Calculated properties

With HISS + one-dimensional multiphonon theory with HSE06 coupling, we obtain for a sodium-on-indium substitution in cubic In2O3 (In site type: 6 × O at mean 2.19 Å, spin polarization 1 μB at q = +1 and 0 μB at q = 0) (remark: the same atoms are lower as another defect; the carrier changes its orbital on the way; the host also self-traps holes; from an extrapolated curve; near or past the s-wave limit, so it only shows fast capture; such values missed their lab check badly, and real capture can be far faster) a direct multiphonon-emission cross section for valence-band hole capture at 300 K, q = 0 of 7.2e-15 cm².
With LDA, we obtain for Ga-substituted Pbca Hf0.5Zr0.5O2 (antipolar orthorhombic), Ga/(all cations) = 12.5%, compensating O vacancy site fraction = 3.12% (in-plane cell vectors of the polar phase's (111) plane scaled by -2% biaxial strain, own orientation of lowest energy, one special quasi-random Hf14Zr14Ga4O62 cell) (remark: not checked against measurements; the monoclinic phase is strongly distorted) a ΔE relative to the m-phase film of 8.0 meV per formula unit.
With r²SCAN molecular dynamics, we obtain for the recoil ejection of InF from the surface of a-InGaZnO4, initially bare, with O swapped for 2 F at 7.7 nm⁻² (kick along the outward normal to the group InF as a whole with ligands that it shared with its neighbours, which has 2 In-O, 3 In-F and 1 F-Zn bonds to the surface and whose In lies 1.78 Å below the highest atom, 1.16 nm² cell at 0 K, one trajectory after a recoil of 9.486 eV, the departing fragment being the kicked atoms with any ligands that hung on them, less any that have broken away) (remark: may be off, as the trajectory didn't conserve energy well; a learned potential made the glass) a peak force opposing the fragment's departure of 4.19 eV/Å and a vertical rise of the escaping fragment at the force maximum of 0.55 Å.
Calculations on the reaction SiHCl3* → SiHCl2* + Cl* on Si-terminated IrSi(011) (axes b < a < c) precovered with 5.1 F per nm² (1.57 nm² cell) with rev-vdW-DF2 (remark: not checked against measurements) yield a ΔE of reaction with adsorbates at infinite separation of -0.63 eV.
With r²SCAN, we obtain for interstitial carbon in zinc-blende GaAs (C2v-symmetric defect, net charge +1) a C–Ga bond length at the defect (64-site supercell, single k-point) of 1.889 Å and a net spin magnetic moment of 1 Bohr magnetons.
Calculations on interstitial O in GeAsSe (space group Pnna) with DD-RSH-CAM (remark: the guest may have taken a host atom's site) yield a nearest-neighbour distance d_NN of O (neighbour: Ge), charge +2 of 1.77 Å.
With r²SCAN molecular dynamics, we obtain for the recoil ejection of HfCl from the surface of monoclinic HfO2(-111) after chlorination, with terminal and bridging Cl densities of 2.3 and 6.9 per nm² (outward normal recoil of the whole HfCl group, 5 Hf-O and 1 Hf-Cl bonds to the surface, Hf 2.30 Å below the highest atom, 1.31 nm² cell at 0 K) (remark: not checked against measurements) an estimated outward translational kinetic energy of emitted HfClO2 far from the surface, given a recoil of 22.82 eV of 0.32 eV, an estimated outward translational kinetic energy of emitted HfClO2 far from the surface, given a recoil of 24.43 eV of 2.12 eV and an estimated outward translational kinetic energy of emitted HfClO2 far from the surface, given a recoil of 27.5 eV of 4.78 eV.
Calculations on a substitutional bismuth dopant adjacent to a substitutional sulfur dopant in diamond-cubic Ge (at the measured lattice, charge 0, spin 1/2, about Cs symmetry, nucleus: Ge with 4 Ge at 2.44 to 2.45 Å, 2.44 Å from the atom with the most spin, mean of 2 alike) with DD-PBE0 on HSE06 geometries (remark: this charge is never the stable one; sensitive to the k-mesh) yield an atomic spin population (Voronoi partitioning) of 0.060 electrons.
Calculations on a surface O atom (bonded to H and Si, and to Zn of the adsorbate; 0.1 Å above the adsorbate-free surface's top heavy atom) beside the adsorbed product of the step O-ZnCl* + H → O-Zn* + HCl (earlier: ZnCl2 binds at O-H and loses Cl as HCl) on α-cristobalite SiO2(101) surface with 4.9 single silanol groups per nm² (coverage = 0.61/nm2) with PBEsol ΔSCF on r²SCAN+rVV10 geometries (remark: its lab check passed, but had no case like this; the product may have lower forms) yield an O 1s core ionization energy (relative to the vacuum level of the surface with no adsorbate, calibrated using one experimental peak) of 539.42 eV and a ΔBE(O 1s) vs. the substrate peak of 1.48 eV.
With HSE06 on r²SCAN geometries, we obtain for an O atom (bonded to 1 In and 2 Ga; 2.92 Å from the defect) at interstitial H (charge -1; as a hydroxyl; nearest metals In at 2.4 Å, Ga at 2.5 Å, In at 2.5 Å, In at 2.6 Å and Zn at 2.7 Å) in amorphous oxide with a metal composition of In:Ga:Zn = 4:1:1 (remark: such values missed their lab check; a learned potential made the glass; it may ionize in a larger cell; metals trap two of the electrons, and in HSE06 such forms are almost never as stable as charge +1; includes a lasting rearrangement of the glass) a ¹⁷O QCC (C_Q) of 4.86 MHz.
With r²SCAN ΔSCF on HSE06 geometries, we obtain for an O atom (bonded to 3 Al at 1.77 to 1.82 Å; 2.3 Å from the defect's centre; 2.8 Å into the amorphous Al2O3 from the interface) at an O vacancy (charge +1; spin moment 1 μB; 4.4 Å into the amorphous Al2O3 from the interface) in a stack of amorphous Al2O3 layer on beta-Ga2O3(-201) (remark: atoms' shifts narrowly missed their lab check; one small model of the interface; the glass has partly ordered; the mean of any spin-split line) a ΔBE (O 1s, same atom, with defect minus without) of 0.89 eV.
With RPBE, we obtain for an As DB [one Al, one Ga, one In back-bonded] near the Al2O3/As-terminated In0.5Ga0.5As(001) interface (1.1 Å into the In0.5Ga0.5As from interface 1, the upper As-terminated (001) face of In0.5Ga0.5As against Al2O3, total charge 0, reaction: As-H + H2O → As-OH + H2) (remark: one path at one site in one model; an end point may not be fully relaxed; may include a change elsewhere in the stack; the path dips below its end; not checked against measurements) a ΔE_rxn of 0.98 eV.
Calculations on gaseous AsH2(OiPr) (name: isopropoxyarsine) with binary-encounter-Bethe (BEB) theory on G0W0 levels//ωB97X-D3(BJ) (remark: not checked against measurements) yield an electron impact energy at maximum σ_ion of 72 eV.
With r²SCAN molecular dynamics, we obtain for the recoil ejection of Mo from the surface of initially adsorbate-free Mo(110) slab with F added at an areal density of 1.2 nm⁻² (0 K, 0.84 nm² cell, Mo kicked outward along the normal, 10 Mo-Mo and 1 Mo-F bonds to the surface, 1.48 Å below the topmost atom) (remark: this method missed its lab check on differences between elements' cohesive energies; it probably has to squeeze past another atom; from the kinematics of one elastic head-on hit from behind, so not a sputtering threshold) a He ion energy at which the maximum energy transfer equals the threshold recoil energy of 52.0 eV, a Ne ion energy at which the maximum energy transfer equals the threshold recoil energy of 13.9 eV, an Ar ion energy at which the maximum energy transfer equals the threshold recoil energy of 9.63 eV, a Kr ion energy at which the maximum energy transfer equals the threshold recoil energy of 8.03 eV, a Xe ion energy at which the maximum energy transfer equals the threshold recoil energy of 8.19 eV and a threshold electron energy for knock-on ejection of 275 keV.
Calculations on the aqueous cleavage of the Si-Si bond of SiH2(SiH3)-SiH3 (a cluster model of silicon) by F⁻ (6 further explicit waters, etchant at 1 mol/L, associative path) with r²SCAN-D4/SMD//B3LYP-D4 (remark: this method missed its lab check) yield a Gibbs free energy of association of the separated reactants into the reactant complex at 25 °C of 27.1 kJ/mol, a G(TS1) − G(separated reactants) for Si–F formation at 25 °C of 64.9 kJ/mol, a Gibbs free energy of the first intermediate (adduct) relative to the separated reactants at 25 °C of 53.6 kJ/mol, a Gibbs free energy change at 25 °C from the separated reactants to the second intermediate, with the bond broken and a new group bonded to the central atom of 100.3 kJ/mol, a ΔG(INT3) vs. separated reactants (bond broken, new group on the center, 25 °C) of 97.4 kJ/mol and a ΔG‡ of TS4 measured from the separated reactants at 25 °C (step with 2 H transfers) of 99.5 kJ/mol.
With HSE06 (partly with r²SCAN force constants) + T-matrix and Boltzmann transport, we obtain for a germanium-on-arsenic substitution in zinc-blende AlAs (space group F-43m) (q = +1, S = 2/2, without phonon–carrier scattering, n_def = 1×10²⁰ cm⁻³) (remark: the same calculation in r2SCAN missed its lab check on dopants that give free carriers; leaves out scattering by the defect's spin or reorientation; rough, as its electronic state depends on the k-points) a mean rate of pure mass-difference scattering of phonons by defects at 0.5 THz of 1.5e-05 ns⁻¹, a mean rate of pure mass-difference scattering of phonons by defects at 1 THz of 0.00027 ns⁻¹, a mean rate of pure mass-difference scattering of phonons by defects at 1.5 THz of 0.0017 ns⁻¹, a mean rate of pure mass-difference scattering of phonons by defects at 2 THz of 0.0077 ns⁻¹, a mean rate of pure mass-difference scattering of phonons by defects at 3 THz of 0.084 ns⁻¹ and a mean rate of pure mass-difference scattering of phonons by defects at 4 THz of 0.093 ns⁻¹.
Calculations on the titanium vacancy in anatase TiO2 (space group I41/amd) (M_tot = 2 μ_B at q = 0, M_tot = 1 μ_B at q = -1, metastable state at q = 0) with HISS (remark: one charge is never the lowest (negative U); this method missed its lab check) yield a transition level ε(0/−) measured from the VBM of 1.69 eV and a transition level ε(0/−) measured down from the CBM of 2.77 eV.
Calculations on wurtzite GaN with Ca on 8.33% of the cation sites and Zr on 8.33% of the cation sites ((0001) film at 0% biaxial strain, one quasi-random Ga40Ca4Zr4N48 cell, uniform polarization reversal through the layered hexagonal structure) with GGA-PBEsol (remark: not checked against measurements) yield a polarization reversal barrier of 409.8 meV per formula unit, an energy of the polarization-reversed state with respect to the starting state, for a fixed dopant arrangement of 12.5 meV per formula unit and a spontaneous polarization P_s (half the switched charge along c) of 123.0 μC/cm2.
With GGA-PBEsol, we obtain for germanium as a solute on the (111) face of Cu (space group Fm-3m) (unreconstructed (557) slab with close-packed, square-faceted steps and 12.4 Å terraces, Ge incorporated into the step edge on Cu lattice sites at 7.6 Å intervals) a vertical position with respect to the bulk-terminated step edge (positive upward) of -0.01 Å, a signed horizontal distance from the ideal, unrelaxed step edge (downhill positive) of -0.10 Å and a shortest germanium-copper distance of 2.49 Å.
With rev-vdW-DF2 on r²SCAN+rVV10 geometries, we obtain for the reaction Hf-O + NH3 → Hf-NH2 + H-O of one molecule with one Hf-O bond in amorphous Hf2Si2O5N2 (at one 2.03 Å bond picked as typical, with the attacked Hf bonded to 5 O and 1 N, and the leaving O to 1 Si and 2 Hf at angles of 84° and 131° to the bond) (remark: barely checked against measurements; a learned potential made the glass; other bonds change too; probably about 0.2 eV too low, to judge by coupled cluster on molecules; the search is unsure in glasses with a metal; includes the molecule's move from another atom, where it may react more easily; the attacked bond doesn't fully break) a ΔE‡ relative to the molecule's lowest minimum beside the bond of 1.64 eV.
Calculations on the band of the skeletal bend at CH bonded to two C and Ir (the 3rd highest in wavenumber of 4 such; one mode per cell) at the reacting site after the step RuCp2 → Ru(C5H5)* + C5H5* on Ir(111)-(2×2)-O (fcc hollow, 1/4 ML) (computational cell 1.0 nm² in area) with r²SCAN+rVV10 (remark: not checked against measurements; the product may have lower forms) yield an IR intensity per cell with the field normal to the surface of 0.0 km/mol.
With DD-PBE0 on HSE06 geometries, we obtain for a boron-on-silicon substitution adjacent to a magnesium-on-silicon substitution in 4H-SiC (space group P63mc) (4H polytype, charge -1, spin 1, on the quasi-cubic site of Si and the quasi-cubic site of Si, about C1 symmetry, nucleus: Mg with 4 C at 2.08 to 2.16 Å, part of the defect, 2.16 Å from the atom with the most spin) (remark: the ground state is unsure) a ²⁵Mg quadrupolar coupling constant C_Q of -12.2 MHz and an atomic spin population (Voronoi partitioning) of 0.108 electrons.
Calculations on Co occupying Sc sites at the coincidence-lattice interface of Al3Sc(111) against Ti-terminated TiN(111) (optimal segregation site, A = 0.87 nm² per solute, coincidence lattice of 1:4 surface meshes, azimuthal rotation 0°, TiN strained by -3.4% and -3.4%) with r²SCAN (remark: an idealized interface, with no sites tried inside the TiN) yield a r_min(Co–Al) measured from the solute of 2.56 Å, a r_min(Co–Ti) measured from the solute of 3.12 Å, an atoms-in-molecules (AIM) charge of the Co solute atom of -1.26 e, a Hirshfeld magnetic moment of the Co solute of 1.39 Bohr magnetons and a cobalt solute atomic volume from Voronoi analysis of 15.6 Å³.
Calculations on an O atom (neighbours Ga at 1.85 Å (which has 4 O), Zn at 1.97 Å (4 O), Zn at 2.10 Å (4 O), In at 2.24 Å (6 O); 3.59 Å from the defect) at an O vacancy (charge 0; the missing O was bonded to 2 In and 2 Zn; nearest metals In at 1.8 Å, In at 1.9 Å, Zn at 2.0 Å, Zn at 2.6 Å and Ga at 3.7 Å) in amorphous oxide with a metal composition of In:Ga:Zn = 5:1:6 (spectrum broadened by 1 eV, photon energies calibrated using the experimental ZnO peak) with LAK with a full core hole on r²SCAN geometries (remark: such values missed their lab check; a learned potential made the glass) yield an O K-edge absorption onset at a cross section of 0.25 Mb of 532.46 eV, an absorption-weighted mean photon energy ⟨E⟩ at the O K edge from 528 to 548 eV of 538.56 eV, an E_peak (O K-edge XAS, peak 1 of 2) of 535.7 eV and a position of the 2nd of 2 oxygen K-edge absorption peaks of 537.8 eV.
With r²SCAN, we obtain for an In atom (bonded to 5 O; to 6 O without the defect; 3.74 Å from the defect) at interstitial H (charge -1; as H on metal; nearest metals Ga at 1.6 Å, Ga at 2.3 Å, Ga at 2.4 Å, Ga at 2.8 Å and Ga at 3.0 Å) in amorphous In-Ga oxide (In:Ga = 1:5) (remark: not checked against measurements; a learned potential made the glass; usually not the lowest form at this charge; without the cell's charged background, about 0.2 eV higher per unit of positive charge; with the core hole its sign may differ) an In 1s binding energy shift in the initial-state approximation, relative to the In mean in the pristine film of -0.40 eV and an In 1s binding energy shift in the initial-state approximation, relative to the same atom without the defect of -0.47 eV.
Calculations on an O atom (neighbours Ga at 1.89 Å (which has 5 O), Zn at 1.99 Å (4 O), Zn at 1.99 Å (4 O), Zn at 2.00 Å (4 O)) in amorphous oxide with a metal composition of In:Ga:Zn = 1:3:2 (no defects, quench #8, broadening = 1 eV, energy calibrated to expt. ZnO peak) with LAK with a full core hole on r²SCAN geometries (remark: such values missed their lab check; a learned potential made the glass) yield an O K-edge absorption onset at a cross section of 0.25 Mb of 532.56 eV, an absorption-weighted mean photon energy ⟨E⟩ at the O K edge from 528 to 548 eV of 538.82 eV, an E_peak (O K-edge XAS, peak 1 of 2) of 535.8 eV and a position of the 2nd of 2 oxygen K-edge absorption peaks of 538.7 eV.
With RPBE, we obtain for an O vacancy near the interface of nitrided SiO2 on the polar faces of 4H-SiC (0.6 Å into the amorphous SiO2 from interface 2, the C face, (000-1), of 4H-SiC against nitrided SiO2, total charge 0, reaction: Si-C + H2O → Si-OH + H-C) (remark: one path at one site in one model; an end point may not be fully relaxed; may include a change elsewhere in the stack; the path dips below its start; not checked against measurements) a forward energy barrier of 0.92 eV and a ΔE_rxn of -0.95 eV.
Calculations on an indium-on-gallium substitution adjacent to the gallium vacancy in wurtzite GaN (charge 0, spin 3/2, about Cs symmetry, nucleus: Ga with 4 N at 1.93 to 1.94 Å, 3.91 Å from the atom with the most spin, mean of 2 alike) with DD-PBE0 on HSE06 geometries (remark: the isotropic part lacks core polarization) yield a Fermi contact term for ⁶⁹Ga of -30.2 MHz and a dipolar hyperfine coupling T(⁶⁹Ga) (A∥ = A_iso + 2T) of 1.25 MHz.
With rev-vdW-DF2, we obtain for a bilayer of SnSSe (S-Sn-Se from the bottom) on SnSSe (Se-Sn-S from the bottom) in AcB AcB stacking (stacking order: bottom → top, anions: uppercase) (remark: not checked against measurements; sensitive to the choice of valence shells) a relative energy with respect to AcB CbA stacking of -27.58 meV per unit cell and a van der Waals gap (distance between facing atomic planes) of 2.798 Å.
With r²SCAN+rVV10//rev-vdW-DF2, we obtain for the reaction ZrCpCl3(g) + 2 [AlCl3]2(g) + 13/2 H2(g) → ZrAl3(s) + AlCl3(g) + CpH(g) + 12 HCl(g) (remark: this method missed its lab check, putting depositions too far uphill) a reaction energy from total electronic energies of 16.11 eV, a reaction free energy at 200 °C with each gas at 1 bar of 12.86 eV, a reaction free energy at 300 °C with each gas at 1 bar of 12.19 eV and a reaction free energy at 400 °C with each gas at 1 bar of 11.54 eV.
With HSE, we obtain for a silicon-on-yttrium substitution adjacent to the oxygen vacancy in C-type Y2O3 (charge 0, spin 1/2, on the Y site with 6 O at a mean 2.28 Å, about C1 symmetry, nucleus: Y with 5 O at 2.14 to 2.36 Å, 3.83 Å from the atom with the most spin) (remark: this charge is never the stable one; the isotropic part lacks core polarization) a ⁸⁹Y principal hyperfine coupling constant (smallest in magnitude) of -9.28 MHz, an yttrium-89 principal hyperfine coupling of intermediate magnitude of -9.41 MHz and an yttrium-89 principal hyperfine coupling of greatest magnitude of -13.4 MHz.
Calculations on a 4-atom Bi cluster on the bare InP(110) surface (lowest total energy among the structures sampled, no cluster-surface reaction) with GGA-PBEsol (remark: the same calculation in r2SCAN+rVV10 missed its lab check) yield an energy per atom to break the cluster up completely into isolated adatoms on the surface of 0.77 eV, a dissociation energy for loss of one atom as an isolated adatom of 1.61 eV, an E_b/n relative to isolated gas-phase atoms (positive = bound) of 2.91 eV and a fragmentation energy into adsorbed clusters of 2 and 2 atoms of 1.71 eV.